{"compound": "Ru2CoPt4Cu", "space_group": "P4/mmm", "method": "HSE06", "density of states within about 0.2 eV of the Fermi level [states/eV per atom]": 0.472, "spin polarisation near the Fermi level [%]": 17.82, "largest spin moment on one atom [μB]": 2.389}
{"compound": "Ca2Co2N3", "space_group": "C2/m", "method": "LDA", "density of states within about 0.2 eV of the Fermi level [states/eV per atom]": 0.797, "largest spin moment on one atom [μB]": 0.000}
{"compound": "P3-type NaS2V", "method": "PBEsol", "remark": "not the ground state", "density of states within about 0.2 eV of the Fermi level [states/eV per atom]": 1.039, "mean Fermi velocity [10⁵ m/s]": 0.843, "spin polarisation near the Fermi level [%]": 98.72, "largest spin moment on one atom [μB]": 1.811}
{"compound": "AgCu2I4", "space_group": "P-42m", "system": "+2% biaxial strain in the (110) plane", "method": "HSE06", "density of states within about 0.2 eV of the Fermi level [states/eV per atom]": 0.586}
{"compound": "Al6CuIr2Ni", "space_group": "Amm2", "method": "HSE06", "density of states within about 0.2 eV of the Fermi level [states/eV per atom]": 0.246}
{"compound": "Al2Cr", "space_group": "P6/mmm", "method": "PBEsol+SOC", "density of states within about 0.2 eV of the Fermi level [states/eV per atom]": 0.717}
{"compound": "HfSi", "space_group": "Fm-3m", "method": "LDA", "density of states within about 0.2 eV of the Fermi level [states/eV per atom]": 0.260, "mean Fermi velocity [10⁵ m/s]": 4.442, "energy relative to the Pnma structure [meV/atom]": 293.5}
{"compound": "AsBi2NNi6", "space_group": "Fm-3m", "method": "PBEsol", "density of states within about 0.2 eV of the Fermi level [states/eV per atom]": 0.457}